ordered Mg0.25Hg0.5Cd0.25Te in I-42m, (001) surface, outermost layer half a layer of Hg, subsurface 2 Te, from the bulk band edges; hybrid DFT (HSE06); electron affinity: 4.42 eV
BeZnSe2 in Pmc2_1, (100) surface, outermost layer ZnSe, subsurface BeSe, from the bulk band edges; DFT (r2SCAN); electron affinity: 2.76 eV
half-Heusler SnPtZr, (100) surface, outermost layer half a layer of Pt, subsurface ZrSn, from the bulk band edges; hybrid DFT (HSE06); electron affinity: 3.47 eV
AuLaSe2 in Pbcm, (110) surface, outermost layer 2 Se, subsurface LaSe, from the bulk band edges; hybrid DFT (HSE06); electron affinity: 3.68 eV